Computed values

Pt2AuCu2 (C2/m) / r2SCAN / theoretical band-gap energy 0.00 eV